Simulation summary

- orthorhombic Pt2GeSi [Pmn21, No. 31]: vdW-DF-cx DOS near E_F (about ±0.4 eV) 0.248 states/eV per atom